[rev-vdW-DF2] reaction Ir(hfac)(CO)2* → Ir(CO)2* + hfac* on Ir(111) precovered with 5.6 NH per nm², 1.61 nm² cell, hfac: hexafluoroacetylacetonate (remark: this method missed its lab check on clean surfaces' barriers; the layer has a lower arrangement that the search missed; the barrier may be too high, as the path starts above the reactants' lowest state; counts from the reactant's rearranged layer; the top may be too high, as its layer is in a higher form than the reactant's; the search may have missed a lower arrangement of the layer; the clean surface's value is doubtful): energy of the transition state less that on the clean surface, both relative to the gas = 0.89 eV